Computed values

At the HSE level, CdAl4As2P2S (Pm) (+1.5% equibiaxial strain in (001)) shows a volume per atom of 22.7 Å3/atom.